Formula	Symmetry	Method	Remark	Mixing enthalpy with respect to Pm-3m YAl3 and Pm-3m YIn3 [meV atom⁻¹]
Y2Al5In	I4/mmm, No. 139	PBEsol	doubtful: it includes the strain energy of another functional's geometry	26.00